amorphous In-Ga-Zn-O (In:Ga:Zn = 5:1:6), Zn atom (bonded to 4 O; 3.41 Å from the defect) at an O vacancy holding one H (charge -1; as H on metal; the missing O was bonded to 1 In and 2 Zn; nearest metals Zn at 1.9 Å, Zn at 2.0 Å, In at 2.4 Å, In at 2.7 Å and Zn at 2.8 Å) by LAK on r2SCAN geometries (remark: such values missed their lab check; a learned potential made the glass; metals trap two of the electrons, and in HSE06 such forms are almost never as stable as charge +1) → ⁶⁷Zn C_Q 21.7 MHz